First-principles data

ZrTiS4 (P-3m1), +3% biaxial strain in the (0001) plane / PBE+D3(BJ) / elastic strain energy: 16.15 meV atom⁻¹ / mean biaxial stress (tension positive): 4.461 GPa
FeSi-type RuSi (P213), +3% biaxial strain in the (001) plane / AM05 / elastic strain energy: 23.15 meV atom⁻¹ / mean biaxial stress (tension positive): 9.247 GPa
MgSnO2 (P21/m), -0.5% uniaxial strain along [010] / MACE-MPA-0 (machine-learned potential) / elastic strain energy: 0.062 meV atom⁻¹ / uniaxial stress (tension positive): -0.238 GPa
ordered In$_{0.5}$Ga$_{0.5}$Se, 2D sheet, +1.6% uniaxial strain along a shortest lattice vector / PET-OMAD-S (machine-learned potential) / elastic strain energy: 1.226 meV atom⁻¹ / uniaxial stress (tension positive): 0.771 N/m
CsScCl$_4$ (No. 137), +2% biaxial strain in the (001) plane / PET-MAD-S 1.6 (machine-learned potential) / elastic strain energy: 1.619 meV atom⁻¹ / mean biaxial stress (tension positive): 0.312 GPa
BiGaO$_3$ (No. 12), -0.8% uniaxial strain along [001] / PBE+D4 / elastic strain energy: 0.041 meV atom⁻¹ / uniaxial stress (tension positive): -0.295 GPa
GaAlNP (No. 156), +2% biaxial strain in the (0001) plane, other dimensions held / DFT-PBE / elastic strain energy: 9.474 meV atom⁻¹ / mean biaxial stress (tension positive): 4.713 GPa
chalcopyrite ZnSiAs2 (I-42d), -3% biaxial strain in the (001) plane / DFT-PBEsol / elastic strain energy: 15.08 meV atom⁻¹ / mean biaxial stress (tension positive): -3.859 GPa
epsilon-indium monoselenide (No. 187), -0.8% biaxial strain in the (0001) plane / DFT (LDA) / elastic strain energy: 0.970 meV atom⁻¹ / mean biaxial stress (tension positive): -0.698 GPa
ScAlN2 (C2/m), +1.6% biaxial strain in the (010) plane, other dimensions held / DFT-PBEsol / elastic strain energy: 8.510 meV atom⁻¹ / mean biaxial stress (tension positive): 8.389 GPa
WNbCSi (No. 160), +2.4% biaxial strain in the (0001) plane / MACE-MPA-0 (machine-learned potential) / elastic strain energy: 9.743 meV atom⁻¹ / mean biaxial stress (tension positive): 4.648 GPa
MgCd4O5 (P63mc), +3.6% shear strain between [11-20] and [0001] / PET-MAD-S 1.6 (machine-learned potential) / elastic strain energy: 1.048 meV atom⁻¹ / shear stress component: 0.614 GPa
PtNi$_4$ (No. 166), +2% biaxial strain in the (0001) plane, other dimensions held / DFT-PBE (remark: doubtful) / elastic strain energy: 13.76 meV atom⁻¹
alpha-BiB3O6 (C2), -2.4% uniaxial strain along [001] / DFT (r2SCAN) / elastic strain energy: 2.825 meV atom⁻¹ / uniaxial stress (tension positive): -3.361 GPa
SnPbO$_2$ (No. 36), +4.5% biaxial strain in the (001) plane, other dimensions held / vdW-DF-C09 / elastic strain energy: 27.16 meV atom⁻¹ / mean biaxial stress (tension positive): 4.888 GPa
ordered Si$_{0.5}$Ge$_{0.5}$ (No. 51), +2.4% uniaxial strain along [001] / hybrid DFT (HSE06) (remark: doubtful: it includes the strain energy of another functional's geometry) / elastic strain energy: 10.02 meV atom⁻¹
Mn$_2$FeCo (No. 71), +0.8% biaxial strain in the (001) plane / PET-OMat-S (machine-learned potential) / elastic strain energy: 1.282 meV atom⁻¹ / mean biaxial stress (tension positive): 2.237 GPa
SrGa2 (P6/mmm), -3% uniaxial strain along [1-100] / DFT-PBEsol (remark: doubtful) / elastic strain energy: 8.824 meV atom⁻¹
indium monosulfide (InS), 2D sheet, +1.5% biaxial strain in its plane / DFT-PBE / elastic strain energy: 3.052 meV atom⁻¹ / mean in-plane stress (σ$_{xx}$ + σ$_{yy}$)/2 (negative in compression): 1.053 N/m
HgZnS2 (P63mc), +2.25% shear strain between [1-100] and [0001] / PET-MAD-S 1.6 (machine-learned potential) / elastic strain energy: 0.664 meV atom⁻¹ / shear stress component: 0.414 GPa
ordered Al$_{0.5}$Ga$_{1.5}$NP (No. 156), +2.4% biaxial strain in the (0001) plane / DFT (r2SCAN) (remark: doubtful: it includes the strain energy of another functional's geometry) / elastic strain energy: 7.813 meV atom⁻¹
Tl2Ga2Se3Te (P3m1), -2.4% uniaxial strain along [11-20] / PBE+D3(BJ) / elastic strain energy: 2.159 meV atom⁻¹ / uniaxial stress (tension positive): -1.096 GPa
ordered WS$_{0.25}$Se$_{1.75}$ (No. 6), -1% biaxial strain in the (001) plane / PET-OMAD-S+D3(BJ) (machine-learned potential) / elastic strain energy: 3.193 meV atom⁻¹ / mean biaxial stress (tension positive): -2.767 GPa
karrooite (magnesium dititanate), +2% biaxial strain in the (100) plane, other dimensions held / rigid-ion Morse (force field) / elastic strain energy: 8.517 meV atom⁻¹ / mean biaxial stress (tension positive): 5.548 GPa
ordered SnSe$_{0.5}$Te$_{0.5}$ (No. 8), -0.75% uniaxial strain along [001] / MACE-MPA-0 (machine-learned potential) / elastic strain energy: 0.172 meV atom⁻¹ / uniaxial stress (tension positive): -0.240 GPa
indium arsenide (InAs), -1% biaxial strain in the (001) plane / revPBE+D3(BJ) / elastic strain energy: 1.206 meV atom⁻¹ / mean biaxial stress (tension positive): -0.707 GPa
SiSn (Cm), +3% shear strain between [100] and [010] / PET-OMAD-S (machine-learned potential) / elastic strain energy: 2.121 meV atom⁻¹ / shear stress component: 0.829 GPa
InGaAlP$_3$ (No. 8), +1.6% biaxial strain in the (100) plane / GFN1-xTB (tight binding) / elastic strain energy: 4.861 meV atom⁻¹ / mean biaxial stress (tension positive): 2.102 GPa
tetradymite-type Sb$_2$SeTe$_2$, +1% biaxial strain in the (0001) plane / PBE+D3(BJ) / elastic strain energy: 1.406 meV atom⁻¹ / mean biaxial stress (tension positive): 0.758 GPa
Mg$_{10}$GeBi (No. 5), +1.6% biaxial strain in the (001) plane / AM05 (remark: doubtful) / elastic strain energy: 2.257 meV atom⁻¹
L10 AuAg, +3% uniaxial strain along [100] / MACE-MPA-0 (machine-learned potential) / elastic strain energy: 2.973 meV atom⁻¹ / uniaxial stress (tension positive): 1.579 GPa
Co3NiSi8 (Pm-3m), +1% uniaxial strain along [110] / PET-OMat-S (machine-learned potential) / elastic strain energy: 0.690 meV atom⁻¹ / uniaxial stress (tension positive): 1.708 GPa